Computed values

| formula | space group | functional | r2SCAN electron mean free path at 300 K [nm] |
|---|---|---|---|
| SrZr2N3 | P-3m1 | phonons alone in r2SCAN, at 300 K | 4.9 |
| TiV2C3 | C2/m | phonons alone in r2SCAN, at 300 K | 2.9 |
| SrCu<sub>9</sub>Al<sub>4</sub> | #140 | phonons alone in r2SCAN, at 300 K | 7.1 |
| YCuSi2 | Cmcm | phonons alone in r2SCAN, at 300 K | 13.1 |
| Li2PdAg2 | R-3m | phonons alone in r2SCAN, at 300 K | 29.7 |
| Sc3Mg7N2 | R-3m | phonons alone in r2SCAN, at 300 K | 15.3 |
| Ag<sub>5</sub>TlSe | #129 | phonons alone in r2SCAN, at 300 K | 22.7 |
| ZrTi5C3 | C2/m | phonons alone in r2SCAN, at 300 K | 4.2 |
| LaIrB | #14 | phonons alone in r2SCAN, at 300 K | 6.5 |
| Cu<sub>4</sub>Te<sub>5</sub>Se | #59 | phonons alone in r2SCAN, at 300 K | 2.8 |
| MoZn<sub>2</sub> | #194 | phonons alone in r2SCAN, at 300 K | 4.0 |
| Ni3InSn2 | P6/mmm | phonons alone in r2SCAN, at 300 K | 19.5 |
| Hf<sub>3</sub>BSe<sub>2</sub> | #194 | phonons alone in r2SCAN, at 300 K | 11.0 |
| Sc3O4 | Cmcm | phonons alone in r2SCAN, at 300 K | 5.2 |
| Nd<sub>2</sub>B<sub>5</sub>C<sub>3</sub> | #38 | phonons alone in r2SCAN, at 300 K | 15.3 |
| Li<sub>2</sub>Rh<sub>3</sub>As | #164 | phonons alone in r2SCAN, at 300 K | 13.2 |
| B1 Pd2 Pt1 Tb1 | P4mm | phonons alone in r2SCAN, at 300 K | 21.3 |
| RbAg2Au3 | Cmmm | phonons alone in r2SCAN, at 300 K | 16.2 |
| Ca2Pd6C | Fm-3m | phonons alone in r2SCAN, at 300 K | 32.1 |
| rock-salt titanium carbide | #225 | phonons alone in r2SCAN, at 300 K | 23.2 |
| PtBi<sub>2</sub> (platinum dibismuthide) | #157 | phonons alone in r2SCAN, at 300 K | 6.4 |
| CoNi<sub>3</sub>Be<sub>5</sub> | #107 | phonons alone in r2SCAN, at 300 K | 17.9 |
| SmGaSb<sub>2</sub> | #20 | phonons alone in r2SCAN, at 300 K | 11.1 |
| Li<sub>4</sub>B<sub>3</sub>C<sub>5</sub> | #25 | phonons alone in r2SCAN, at 300 K | 33.1 |